Computed values

According to r2SCAN+rVV10, the etch step (*Ge)GeF3 + HF(g) + NH3(g) → *GeH + GeF4(g) + NH3(g) (HF breaking the last Ge-Ge back bond, with NH3 as the proton's relay; once the site has reacted with 2 HF) on Ge(100)-2×1 with the dangling bond of every dimer atom saturated by one H (periodic slab with a lateral area of 1.28 nm²) (remark: may include the relief of strain in an etched pit) has a post-reaction outward dipole of the simulation cell minus that of the pre-reaction surface (any gas-phase product excluded) of 0.38 e Å.

According to r2SCAN+rVV10, the reaction O-H* + Al(iPr)3 → O-Al(iPr)2* + C3H8 (first ligand exchange) on α-Al2O3(0001) hydroxylated to 15.3 bridging OH/nm² (periodic cell with a 1.37 nm² cross section) has a difference in surface-normal dipole per cell, reacted surface without any gaseous product minus the step's starting surface (positive towards the vacuum) of -0.54 e Å.

According to r2SCAN+rVV10, the etch step (*O)3Si(CH3) + HF(g) + H2O(g) → (*O)2SiF(CH3) + *OH + H2O(g) (HF breaking the Si-O back bond, with H2O as the proton's relay) on α-cristobalite SiO2 (101) slab, Si-CH3 coverage 4.9 nm⁻² (periodic slab with a lateral area of 1.63 nm²) has a post-reaction outward dipole of the simulation cell minus that of the pre-reaction surface (any gas-phase product excluded) of -0.01 e Å.

According to r2SCAN+rVV10, the reaction H2O(g) + C2H5* → OH* + C2H6(g) (exchange with a surface group; the molecule's H atom bonds to the surface group's C atom, and the rest of the molecule stays on the surface) at a surface Al atom on (11-20) face of AlN, otherwise bare (H adsorbed on a neighboring N atom, simulation cell of 1.07 nm²) has a difference in surface-normal dipole per cell, reacted surface without any gaseous product minus the step's starting surface (positive towards the vacuum) of -0.06 e Å.

According to r2SCAN+rVV10, the etch step *OH + *OH → *O + H2O(g) (H2O forming from OH and a neighbouring OH; once the site has reacted with 2 HF) on adsorbate-free hexagonal La2O3(0001) (periodic slab with a lateral area of 1.20 nm²) (remark: other bonds change too; the saddle covers only a later part of the step) has a μ_⊥(TS) − μ_⊥(initial surface) per cell, positive toward the vacuum of -0.17 e Å.

According to r2SCAN+rVV10, the etch step (*Si)SiF3 + F2(g) → *SiF + SiF4(g) (F2 breaking the last Si-Si back bond; once the site has reacted with 2 F2) on Si(110):F (1 F per top Si) (periodic slab with a lateral area of 1.25 nm²) (remark: may include the relief of strain in an etched pit) has a post-reaction outward dipole of the simulation cell minus that of the pre-reaction surface (any gas-phase product excluded) of -0.02 e Å.

At the r2SCAN+rVV10 level, the etch step (*Ge)2(*GeH)Si(OH) + HF(g) → (*Ge)2SiF(OH) + *GeH2 (HF breaking the Si-Ge dimer bond) on Si0.5Ge0.5(100) with Si–OH and Ge–H on every dimer, alternating between the two sides of the row (fourfold-coordinated Si, initially 1.66 Å from O and 2.39/2.39/2.46 Å from its Ge neighbors, 2.46 Å bond dissociates, 1.22 nm² simulation cell) (remark: one random arrangement of the alloy) shows a μ_⊥(TS) − μ_⊥(initial surface) per cell, positive toward the vacuum of -0.08 e Å, a Hirshfeld charge at the saddle point on the Ge atom taking part in the reaction of -0.02 e, a Hirshfeld charge at the saddle point on the Si atom taking part in the reaction of 0.26 e, a Hirshfeld charge at the saddle point on the F atom taking part in the reaction of -0.14 e, a Hirshfeld charge at the saddle point on the H atom taking part in the reaction of 0.08 e and a change Δp in the outward component of the cell's electric dipole moment from the starting surface to the final state with products adsorbed of -0.07 e Å.

According to r2SCAN+rVV10, a neutral Sb atom on N's site in clean (0001) surface of AlN with aluminum adatoms in a 2×2 pattern (periodic cell with a 1.00 nm² cross section) (remark: includes a rearrangement of the surface) has a change in the cell's outward dipole (with Sb in the second atomic layer, from the slab with Sb in the sixth atomic layer) of -0.46 e Å and a change in the cell's outward dipole (with Sb in the fourth atomic layer, from the slab with Sb in the sixth atomic layer) of -0.11 e Å.

According to r2SCAN+rVV10, the etch step *GaF + HF(g) → *GaF-F + H (on 1 O), where F is shared with In (HF splitting its H-F bond; once the site has reacted with 1 HF) on amorphous InGaZnO4 with no adsorbates or capping groups (at a site with one Ga that starts bonded to O at 1.87, O at 1.89, O at 1.90, O at 1.94 and F at 2.20 Å, 1.16 nm² cell) (remark: one patch of a glass that a learned potential made; the reference surface relaxed to a lower form; the saddle covers only a later part of the step) has a μ_⊥(TS) − μ_⊥(initial surface) per cell, positive toward the vacuum of -0.26 e Å.

According to r2SCAN+rVV10, the etch step *ZrF2 + *O + HF(g) + H2O(g) → *ZrF2-F + *O-H + H2O(g) (HF splitting its H-F bond over ZrF2 and O, with H2O as the proton's relay) on fluorinated monoclinic ZrO2(001), with 7.5 bridging F per nm² (1.07 nm² cell) has a post-reaction outward dipole of the simulation cell minus that of the pre-reaction surface (any gas-phase product excluded) of -0.04 e Å.

At the r2SCAN+rVV10 level, the etch step (*N)2(*NH)SiCl + HF(g) + HF(g) → (*N)(*NH)SiClF + *NH + HF(g) (HF breaking the Si-N back bond (to *N), with a second HF as the proton's relay) on β-Si3N4(0001) surface with 6.0 Cl atoms and 6.0 NH groups per nm² (periodic slab with a lateral area of 1.50 nm²) (remark: the saddle covers only a later part of the step) shows a μ_⊥(TS) − μ_⊥(initial surface) per cell, positive toward the vacuum of -0.25 e Å.

At the r2SCAN+rVV10 level, the etch step *Ga + *AsH2 + HCl(g) → *Ga-Cl + AsH3(g) (HCl turning AsH2 into AsH3; once the site has reacted with 2 HCl) on clean GaAs(110) surface (periodic slab with a lateral area of 1.35 nm²) shows a μ_⊥(TS) − μ_⊥(initial surface) per cell, positive toward the vacuum of -0.07 e Å and a post-reaction outward dipole of the simulation cell minus that of the pre-reaction surface (any gas-phase product excluded) of -0.35 e Å.

At the r2SCAN+rVV10 level, the etch step *AsH2 + *AsH → *As + AsH3(g) (AsH3 forming from AsH2 and a neighbouring AsH; once the site has reacted with 3 HCl) on clean In0.5Ga0.5As(110) surface (periodic slab with a lateral area of 1.46 nm²) (remark: the alloy is an ordered stand-in; the saddle covers only a later part of the step) shows a μ_⊥(TS) − μ_⊥(initial surface) per cell, positive toward the vacuum of 0.01 e Å.

At the r2SCAN+rVV10 level, a neutral O atom on C's site in H-covered 4H-SiC(11-20) (1.07 nm² cell) (remark: the dopant has lost some of that site's bonds) shows a change in the cell's outward dipole (with O in the third atomic layer, from the slab with O in the fifth atomic layer) of 0.10 e Å.

According to r2SCAN+rVV10, the reaction GaCl3(g) → GaCl2* + Cl* (dissociative adsorption; GaCl2 goes to the As atom and Cl to the Al atom) at two bonded surface atoms (bare Al and bare As) on bare AlAs (110) surface (periodic cell with a 1.36 nm² cross section) (remark: the saddle may be that of another motion) has a change in the slab's outward dipole per supercell on going from the initial surface to the saddle point of -0.13 e Å.